| compound | symmetry | system | theory | remark | result |
|---|---|---|---|---|---|
| ordered Ir2Si0.5Ge0.5 | Pmn2_1, no. 31 | - | r2SCAN meta-GGA | - | density of states N(E) averaged over approximately EF ± 0.4 eV 0.482 states/eV per atom |
| Al2 Ti1 | I4_1/amd, no. 141 | P = 10 GPa | DFT (PBEsol) | - | density of states N(E) averaged over approximately EF ± 0.4 eV 0.415 states/eV per atom |
| C2 Cr3 N5 Ti4 | R3m, no. 160 | with the lattice vectors of Hf4Cr3C2N5 | DFT (PBEsol) | - | density of states N(E) averaged over approximately EF ± 0.4 eV 0.552 states/eV per atom; spin polarization P close to the Fermi level 23.38 %; maximum spin magnetic moment on a single atom 2.411 μB |
| Cu1 Mo1 Ti6 | Pmmm, no. 47 | - | r²SCAN+SOC | - | density of states N(E) averaged over approximately EF ± 0.4 eV 1.276 states/eV per atom; energy relative to the ordered I4/mmm structure 3.471 meV atom⁻¹ |
| CrPt2Cd | P4/mmm | - | HISS | - | density of states N(E) averaged over approximately EF ± 0.4 eV 0.488 states/eV per atom; maximum spin magnetic moment on a single atom 3.547 μB |
| Al1 Co1 Pt1 Rh1 | Pmmm, no. 47 | two-up, one-down spin sequence | vdW-DF2 | doubtful: it relaxed to a cell whose proportions differ from the given one's by over 8% | density of states N(E) averaged over approximately EF ± 0.4 eV 1.099 states/eV per atom; spin polarization P close to the Fermi level -17.98 %; maximum spin magnetic moment on a single atom 1.755 μB; relative energy vs. the run started with all spins parallel -2.590 meV per Co atom |
| Nb1 S8 Ta1 W1 Zr1 | Cm, no. 8 | - | rev-vdW-DF2 | - | density of states N(E) averaged over approximately EF ± 0.4 eV 0.525 states/eV per atom |
| Mo3 Nb1 Se5 Te3 | P3m1, no. 156 | - | DFT-LDA | - | density of states N(E) averaged over approximately EF ± 0.4 eV 0.268 states/eV per atom; maximum spin magnetic moment on a single atom 0.000 μB |
| Sc3As2Se | P63/mmc | +3% uniaxial strain along [0001] | DFT (PBEsol) | - | density of states N(E) averaged over approximately EF ± 0.4 eV 0.332 states/eV per atom; ΔE vs. the undeformed cell 6.772 meV atom⁻¹; axial stress under uniaxial loading (tensile positive) 3.624 GPa |
| C10H6Br2AuI4N2 | P-1 | - | DFT-LDA | doubtful: the average over energy may be far from the value at the Fermi level itself, and can even change the other way | density of states N(E) averaged over approximately EF ± 0.4 eV 0.112 states/eV per atom |
| Fe9 Hf2 Sc1 | R-3m, no. 166 | biaxially strained by +4.5% in the (0001) plane, cell otherwise fixed | r2SCAN meta-GGA | - | density of states N(E) averaged over approximately EF ± 0.4 eV 0.536 states/eV per atom; spin polarization P close to the Fermi level -32.51 %; maximum spin magnetic moment on a single atom 2.612 μB |
| C1 Ge9 Si2 | P3m1, no. 156 | - | MS-PBEl | - | density of states N(E) averaged over approximately EF ± 0.4 eV 0.082 states/eV per atom |
| ordered HfSe1.75Te0.25 | P3m1, no. 156 | - | r²SCAN+D3(BJ) | - | density of states N(E) averaged over approximately EF ± 0.4 eV 0.152 states/eV per atom |
| BaGd2Se3 | C2/m | +1.6% biaxial strain in the (100) plane, other dimensions held | HSE06 hybrid DFT | - | density of states N(E) averaged over approximately EF ± 0.4 eV 0.353 states/eV per atom; maximum spin magnetic moment on a single atom 7.181 μB; ΔE vs. the undeformed cell 6.394 meV atom⁻¹; average of the two in-plane principal stresses (tension taken as positive) 2.216 GPa |
| Pb5 Se6 | C2/m, no. 12 | - | HSE06 hybrid DFT | - | density of states N(E) averaged over approximately EF ± 0.4 eV 0.486 states/eV per atom |
| TaSn3SSe7 | P3m1 | +1% biaxial strain in the (0001) plane | r²SCAN+D3(BJ) | - | density of states N(E) averaged over approximately EF ± 0.4 eV 0.218 states/eV per atom; ΔE vs. the undeformed cell 2.274 meV atom⁻¹; average of the two in-plane principal stresses (tension taken as positive) 1.408 GPa |